Simulation summary

## CaZnTeSe [R3m]
r2SCAN+rVV10 results
E_f: -1.20 eV/atom

## rhombohedral In2Mg3Se6 [R-3m, #166]
r2SCAN+rVV10 results
E_f: -1.11 eV/atom

## orthorhombic TaHf2C3 [Pnma, #62]
revTPSS results
E_f: -0.97 eV/atom

## tetragonal ZnHgMg2S4 [I-42m, #121]
DFT-r2SCAN results
E_f: -1.12 eV/atom

## triclinic Cr7Ba8TlF40 [P1, #1]
r2SCAN+U results
E_f: -3.53 eV/atom

## tetragonal Ag2Ti3 [I4/mmm, #139]
DFT-r2SCAN results
E_f: 0.00 eV/atom

## TmCrO3 [Pnma]
r2SCAN+U+rVV10 results
E_f: -3.31 eV/atom

## hexagonal Pd3La7 [P6_3mc, #186]
DFT-r2SCAN results
E_f: -0.54 eV/atom

## cubic Zn3MgSe4 [P-43m, #215]
DFT-r2SCAN results
E_f: -0.99 eV/atom

## HfIr2 [I41/amd]
DFT-r2SCAN results
E_f: -0.92 eV/atom

## tetragonal Nb5Te4 [I4/m, #87]
DFT-r2SCAN results
E_f: -0.44 eV/atom

## triclinic Mo12Sc7PtO48 [P1, #1]
DFT-r2SCAN results
E_f: -2.52 eV/atom

## BiSb3Te6 [R3m]
HSE06+D3 results
E_f: -0.16 eV/atom

## triclinic MgSr35Ba18O54 [P1, #1]
DFT-r2SCAN results
E_f: -2.87 eV/atom

## hexagonal Fe3Y [P6_3/mmc, #194]
DFT-r2SCAN results
E_f: 0.01 eV/atom

## Cu2CdSiS4 [I-42m]
DFT-HSE06 results
E_f: -0.66 eV/atom

## cubic Hg3Pd20P6 [Fm-3m, #225]
DFT-r2SCAN results
E_f: -0.45 eV/atom

## TaSn2 [Fddd]
DFT (LDA) results
E_f: -0.08 eV/atom

## trigonal K2BaMgP2O8 [P-3m1, #164]
DFT-HSE06 results
E_f: -2.67 eV/atom

## monoclinic CdCa7Ge16O40 [Cm, #8]
r2SCANh results
E_f: -2.22 eV/atom

## Ca2Sb2S5 [P21/c]
r2SCAN+rVV10 results
E_f: -1.28 eV/atom

## monoclinic VOsTe3 [P2_1/m, #11]
r2SCAN+rVV10 results
E_f: -0.09 eV/atom

## triclinic Ir6GaSc17O36 [P1, #1]
r2SCANh results
E_f: -3.00 eV/atom

## cubic Tc2NbTa [Fm-3m, #225]
DFT-r2SCAN results
E_f: -0.50 eV/atom